| formula | symmetry | functional | remark | result |
|---|---|---|---|---|
| ordered Ta0.5Nb0.5CrAlC | P3m1, trigonal | AM05 | doubtful: it includes the strain energy of another functional's geometry | E_f -0.34 eV/atom |
| TiGeSi | C2/c | GGA-PBE | - | mean density of states in a window of roughly ±0.2 eV centred on EF 0.360 states/eV per atom |